Simulation summary

Within PBEsol on HSE06 geometries, Au on Si's site next to interstitial H in diamond cubic Si (space group Fd-3m) (charge 0, spin 1, about Cs symmetry, nucleus: Au with 1 H at 1.71 Å and 4 Si at 2.36 to 2.55 Å, part of the defect and with the most spin) (remark: transition-metal guests' couplings missed their lab check; the ground state is unsure; the orbital term is left out, and may be large) is found to have an isotropic hyperfine parameter a for ¹⁹⁷Au of -10.8 MHz and an axial hyperfine constant b of the ¹⁹⁷Au nucleus (where A∥ = a + 2b) of -7.07 MHz.